Simulation summary

PET-OMat-S (machine-learned potential) run on Au2Ag2Ga [C2/c] finished: ΔHf = -0.1 eV per atom
HSE run on NbP [Pnma] finished: ΔHf = -0.9 eV per atom
HSE run on Pb4Hg2Se5Te [P-3m1] finished: ΔHf = -0.4 eV per atom
MACE-MPA-0 (machine-learned potential) run on WMoRu5Ir [P1] finished: ΔHf = -0.1 eV per atom
PBEsol+D3 run on Ca4AuO5 [I4/m] (remark: doubtful: it includes the strain energy of another functional's geometry) finished: ΔHf = -2.4 eV per atom
optB88-vdW run on MgZrTe2 [P6_3/mmc] finished: ΔHf = -0.8 eV per atom
BEEF-vdW run on Ti3Ni3PtBi4 [Cm] (remark: doubtful: it includes the strain energy of another functional's geometry) finished: ΔHf = -0.2 eV per atom
DFT-LDA run on Sr3ZnO4 [Amm2] (remark: doubtful: it includes the strain energy of another functional's geometry) finished: ΔHf = -2.5 eV per atom
HSE run on TaCoNi2 [P4/mmm] finished: ΔHf = -0.1 eV per atom
GGA-PBEsol run on Hf2ZrTiO8 [I-42m] finished: ΔHf = -3.5 eV per atom
HSE run on Sc5AgS8 [F-43m] finished: ΔHf = -1.9 eV per atom
r2SCAN-L run on Ta3Mo4 [I4mm] (remark: doubtful: it includes the strain energy of another functional's geometry) finished: ΔHf = -0.1 eV per atom
r²SCAN run on NaCaTlGe [F-43m] finished: ΔHf = -0.3 eV per atom
optB86b-vdW run on SiGeO4 [I-4] finished: ΔHf = -2.3 eV per atom
MACE-MPA-0 (machine-learned potential) run on SnGaBO4 [Pnma] finished: ΔHf = -2.1 eV per atom
GGA-PBEsol run on RbLi2SbCl6 [R-3] finished: ΔHf = -1.5 eV per atom
HSE run on Li3BiTe4 [I4/mmm] (remark: doubtful: it includes the strain energy of another functional's geometry) finished: ΔHf = -0.5 eV per atom
DFT-LDA run on C8H5ClN2O6 [P-1] (remark: doubtful: it includes the strain energy of another functional's geometry) finished: ΔHf = -0.4 eV per atom
rev-vdW-DF2 run on Ga2TeSe [P-6m2] finished: ΔHf = -0.4 eV per atom
rev-vdW-DF2 run on Ge3Se2S [Amm2] finished: ΔHf = -0.2 eV per atom
HSE run on Y6FeSb2 [P-62m] (remark: doubtful: it includes the strain energy of another functional's geometry) finished: ΔHf = -0.6 eV per atom
HSE run on Sc5Co4Si [P4/mmm] finished: ΔHf = -0.6 eV per atom
r²SCAN run on BaCuTeO6 [P312] finished: ΔHf = -1.4 eV per atom
RPA@r2SCAN run on MgCdS2 [P3m1] finished: ΔHf = -1.3 eV per atom
PET-OMat-S (machine-learned potential) run on Co6CdHg2Si3 [Cmmm] finished: ΔHf = -0.1 eV per atom
r²SCAN run on Ag2CdS2 [P2_1/c] finished: ΔHf = -0.3 eV per atom
HSE run on Hg2Mg3SSe4 [R3m] finished: ΔHf = -1.0 eV per atom
GGA-PBEsol run on Cu2InAlO4 [P2/m] finished: ΔHf = -1.6 eV per atom
MACE-MPA-0 (machine-learned potential) run on CrPt4 [P-1] finished: ΔHf = -0.2 eV per atom
optPBE-vdW run on RhFe [I4_1/amd] finished: ΔHf = 0.0 eV per atom
SCAN run on V4RhPt [F-43m] (remark: doubtful: it includes the strain energy of another functional's geometry) finished: ΔHf = -0.4 eV per atom
DFT-LDA run on CdHgO2 [P4/nmm] finished: ΔHf = -0.9 eV per atom